Computed values

## initially bare Al(111), then modified (added F: 3.6 per nm²), recoil ejection of AlF from the surface, kick along the outward normal to the group AlF as a whole with ligands that it shared with its neighbours, which has 8 Al-Al and 1 F-Al bonds to the surface and whose Al lies 3.72 Å below the highest atom, 0.83 nm² cell at 0 K, one trajectory after a recoil of 4.942 eV
r²SCAN molecular dynamics results
AlF restoring force (t = 155.97 fs): 0.19 eV/Å
AlF restoring force (t = 208.27 fs): 0.08 eV/Å